an isolated pair of neutral B and Al atoms, lowest electronic state found, relative to the separate atoms by scalar-relativistic ωB97M-V (remark: not checked against measurements) → two-body interaction energy at 1.3 Å separation 7.244 eV, two-body interaction energy at 1.4 Å separation 3.962 eV, two-body interaction energy at 1.5 Å separation 1.683 eV, two-body interaction energy at 1.6 Å separation 0.161 eV, two-body interaction energy at 1.8 Å separation -1.389 eV
GaN, point defect Ru_Ga, total magnetic moment 0 μB for q = +1 and 1 μB for q = 0 by HISS + one-dimensional multiphonon theory with HSE06 coupling (remark: from an extrapolated curve; other routes probably dominate; such values missed their lab check badly, and real capture can be far faster) → direct NMP electron capture cross section, 300 K, charge state +1 1.2e-17 cm²
coherent rutile TiO₂/GeO₂ multilayer with periodic (110) stacking, 2 and 2 cation planes in turn, stress-free, space group Pmma, the ideal rutile cell's axes a ≤ b by PBEsol on r2SCAN+rVV10 geometries (remark: not checked against measurements) → mean Born dynamical charge of oxygen in the a direction -2.54 e, mean Born charge of oxygen in the b direction -2.54 e, mean Born effective charge Z*cc of O -3.03 e
amorphous MoO₃ with 4.1 × 10¹⁴ OH/cm² (model of Mo native oxide), reaction SiMe2(NMe2)2 → SiC6H18N2(H)* (in which the surface's O-H bond parts, with what it took from the surface in brackets; SiMe2(NMe2)2 = bis(dimethylamino)dimethylsilane), lateral cell area 1.46 nm², under 10 Pa of gas by transition-state theory on rev-vdW-DF2//r2SCAN+rVV10 (remark: this method missed its lab check on sticking probabilities; an electron probably moves on adsorption; no saddle was found; one patch of a glass that a learned potential made; the adsorbed molecule is an ion; the product can fall back, so it assumes a further step that takes 1 s) → log10 of the net rate per site in s⁻¹ at 150 °C, ignoring competing reactions 2.7, log10 of the net rate per site in s⁻¹ at 250 °C, ignoring competing reactions -0.6, log10 of the net rate per site in s⁻¹ at 350 °C, ignoring competing reactions -2.9, log10 of the net rate per site in s⁻¹ at 450 °C, ignoring competing reactions -4.5
hydroxylated monoclinic ZrO2(-111), with 4.5 bridging OH per nm², C atom (in C3H7Cl2Si; bonded to 3 H and C) of reacted Si(nPr)Cl3 (split into C3H7Cl2Si (on O and Zr) and Cl (on Zr)), coverage 0.75 per nm² by r2SCAN+rVV10 (remark: other products may be lower) → bonded C–H distance 1.09 angstrom, d(C–C) 1.52 angstrom, height h above the top non-H atom of the adsorbate-free slab 4.6 angstrom
gas-phase reaction Y(EtCp)3 + H2O → Y(EtCp)2(OH) + EtCpH by ωB97M-V//PBE0-D3(BJ) (remark: not checked against measurements; the saddle lies below the separated products; the barrier from the reactants' complex may be much higher) → one-step activation enthalpy at 298 K relative to the separated reactants 6.3 kJ/mol, apparent Gibbs free energy barrier of the single step at 298 K and 1 bar, relative to infinitely separated reactants 54 kJ/mol, apparent Gibbs free energy barrier of the single step at 500 K and 1 bar, relative to infinitely separated reactants 88 kJ/mol, apparent Gibbs free energy barrier of the single step at 700 K and 1 bar, relative to infinitely separated reactants 120 kJ/mol
Co vacancy on Si-terminated fluorite CoSi2(111), unreconstructed, termination with the lowest surface energy by r²SCAN (remark: not checked against measurements; the vibrations may not be converged with the k-points; the saddle point is unconfirmed; the vibrations' electronic state is unsure; this ideal face wouldn't be stable in equilibrium) → frequency factor from Vineyard theory 4.8 THz
gas-phase ion-pair formation e⁻ + ZrCpH → ZrH⁺ + Cp⁻ + e⁻ by PBE0-D3(BJ)//ωB97X-D3(BJ) (remark: not checked against measurements) → thermochemical threshold at 0 K 9.55 eV
gas-phase reaction Zr(NEt2)(OMe)3 → ZrH(OMe)3 + EtN=CHMe by CCSD(T)//PBE0-D3(BJ) (remark: not checked against measurements) → heat of reaction at 298 K (ΔH, negative if exothermic) 171.4 kJ/mol
wurtzite ZnO alloyed with Ca at 8.33% of the cation sites, (0001) film, equibiaxial strain +1%, one SQS realization, cell contents Zn₄₄Ca₄O₄₈ by r2SCAN+rVV10 → mean atomic charge of Zn from Bader analysis 1.28 e, mean atomic charge of Ca from Bader analysis 1.54 e, mean atomic charge of O from Bader analysis -1.30 e
gas-phase reaction Ir(MeCp)(chd) + NH3 → Ir(NH2)(chd) + MeCpH, chd: 1,3-cyclohexadiene by ωB97M-V//PBE0-D3(BJ) (remark: not checked against measurements) → heat of reaction at 298 K (ΔH, negative if exothermic) 200.5 kJ/mol, ΔG (298 K, 1 bar) 187 kJ/mol, ΔG (500 K, 1 bar) 177 kJ/mol, ΔG (700 K, 1 bar) 167 kJ/mol
gas-phase dissociation AsH2(OMe)⁻ → AsH(OMe) + H⁻ by ωB97M-V//ωB97X-D3(BJ) (remark: not checked against measurements; the ion is at best metastable) → reaction energy for dissociation at 0 K 1.78 eV
bare W(100), one impact of a neutral 25 eV He atom, incident along the normal, on a line that passes 1.41 Å from W at the top and 1.74 Å from W at the top, slab at 0 K, at the moment of the greatest force on the projectile by r2SCAN molecular dynamics (remark: one trajectory, not a mean) → force acting on the projectile 68.8 eV/Å, rNN(projectile–W) 1.07 angstrom, depth of the impinging particle referenced to the topmost atom of the host (positive downwards) 0.82 angstrom, kinetic energy of the projectile 4.62 eV
LiPd (space group #187) by GGA-PBEsol (remark: not checked against measurements) → ballistic conductance per unit area across the (0001) plane 0.272 ×10¹⁵ S/m², ballistic conductance per unit area across the (10-10) plane 0.847 ×10¹⁵ S/m², ballistic conductance per unit area across the (11-20) plane 0.889 ×10¹⁵ S/m², ballistic conductance per unit area across the (10-11) plane 0.760 ×10¹⁵ S/m², average Sharvin conductance per unit area over all plane orientations 0.729 ×10¹⁵ S/m²
amorphous indium-gallium oxide (2:1 In:Ga), In atom (neighbours O at 2.07, 2.14, 2.15 and 2.22 Å; nearest metal Ga at 3.05 Å; 2.13 Å from the defect) with the most spin in its sphere at an O vacancy (charge +1; the missing O was bonded to 4 In; nearest metals In at 2.1 Å, In at 2.2 Å, In at 2.4 Å, In at 2.5 Å and Ga at 3.4 Å) by LAK on r2SCAN geometries (remark: not checked against measurements; a learned potential made the glass; it may ionize in a larger cell; the isotropic part lacks core polarization; this form is never the stable one in HSE06) → A_iso(¹¹⁵In) 1510 MHz, principal value of A(¹¹⁵In) with the smallest magnitude 1467 MHz, A_mid(¹¹⁵In) (hyperfine principal value of intermediate magnitude) 1472 MHz, ¹¹⁵In A-tensor principal value (largest by absolute value) 1590 MHz
Ruddlesden-Popper Sr2TiO4 with 1 K for Sr and 1 Ta for Ti in 4 formula units, lowest arrangement found, stress-free, space group Pmm2 by r2SCAN+rVV10 (remark: not checked against measurements) → effective coordination number (ECoN) of K 8.7, greatest distance of any K atom from its ideal site 0.13 angstrom, average length of the bonds to titanium 1.953 angstrom, shortest Ti–X bond (X = any bonded atom) 1.883 angstrom, effective coordination number (ECoN) of Ti 5.9, greatest distance of any Ti atom from its ideal site 0.05 angstrom
the reaction PtF6(g) + 5/2 SiH4(g) → PtSi(s) + 3/2 SiF4(g) + 5 H2(g) by RPBE//rev-vdW-DF2 (remark: this method missed its lab check, putting depositions too far uphill) → reaction energy (electronic) -16.81 eV, Gibbs reaction energy at 200 °C, all gases at 1 bar each -18.33 eV, Gibbs reaction energy at 300 °C, all gases at 1 bar each -18.63 eV, Gibbs reaction energy at 400 °C, all gases at 1 bar each -18.93 eV
Ba2PdP3 (space group P21/c), r2SCAN structure, axes a < b < c by r2SCAN + SOC + Boltzmann transport with a constant mean free path (remark: the same calculation in r2SCAN missed its lab check; without dispersion, so weakly bound layers or chains may lie too far apart; a component's sign depends on the scattering that is assumed; so anisotropic that a polycrystal's value can lie far from the mean) → low-field ordinary Hall constant at 295 K, averaged over field directions (positive if hole-like) 1.24 ×10⁻¹⁰ m³/C
Mo (110), bare, inhibitor layer of benzotriazole (bound by benzotriazole → C6H5N3*), lateral cell area: 1.54 nm² by optB88-vdW//r2SCAN+rVV10 (remark: r2SCAN+rVV10 missed its lab check on layers' densities and losses; sensitive to the site) → reaction energy per added molecule from 0 to 0.7 per nm² -5.56 eV, reaction energy per added molecule from 0.7 to 1.3 per nm² -5.36 eV, reaction energy per added molecule from 1.3 to 2 per nm² -5.20 eV, reaction energy per added molecule from 2 to 2.6 per nm² -2.45 eV
acidic In–Sb hydrolysis (cluster: InCl₂(H₂O)-SbH₂, model for: InSb, etchant: aq. H₃O⁺), 3 more waters included explicitly, 1 mol dm⁻³ etchant, proceeds by hydrolysis by ωB97M-V/C-PCM//B3LYP-D4 (remark: this method missed its lab check; includes the metal's uptake of water; the metal may hold too few waters) → ΔGRC relative to isolated reactants (T = 25 °C) 44.0 kJ/mol, Gibbs energy of the first transition state relative to the separated reactants (2 H transfers, 25 °C) 125.2 kJ/mol, free-energy change at 25 °C from the separated reactants to the intermediate with the bond unbroken and no new group besides water on the metal 53.5 kJ/mol, free energy of the product complex with respect to the isolated reactants at 25 °C 46.1 kJ/mol
α-quartz O₂Si, C_O–Cuᵢ, charge +1, spin 1, about C1 symmetry, nucleus: O with 2 Si at 1.61 to 1.62 Å, 2.7 Å from the atom with the most spin by DD-PBE0 on HSE06 geometries (remark: the ground state is unsure) → isotropic hyperfine interaction with the oxygen-17 nucleus -12.0 MHz, ¹⁷O dipolar hyperfine coupling T (A∥ = a_iso + 2T) -2.28 MHz, ¹⁷O NQCC -5.19 MHz, Voronoi spin population of the atom 0.032 electrons
Nb_Mo point defect in suspended monolayer MoSi₂N₄ by r2SCAN+rVV10 → stable charge state at midgap Fermi level -1 e
reaction AlH(Me-amd)* → Al(Me-amd)* + H* on Al/Rh-terminated RhAl(110), Me-amd: N,N'-dimethylacetamidinate by optB88-vdW//rev-vdW-DF2 (remark: this method puts whole depositions too far uphill) → reaction energy with each species adsorbed separately -0.01 eV
HfO₄Zr (space group #7), point defect F_O, polar orthorhombic phase, Hf and Zr in alternate (001) planes, charge 0, spin 1/2, on the O site with 1 Hf and 2 Zr at a mean 2.11 Å, about C1 symmetry, nucleus: O with 2 Zr at 2.01 to 2.21 Å and 1 Hf at 2.09 Å, 2.21 Å from the atom with the most spin by HSE → principal component of A(¹⁷O) with the smallest absolute value -0.13 MHz, oxygen-17 hyperfine interaction tensor eigenvalue with the middle absolute value 0.32 MHz, ¹⁷O HFC principal value Aii (greatest in magnitude) -11.1 MHz, core contribution to the ¹⁷O Fermi contact term 2.11 MHz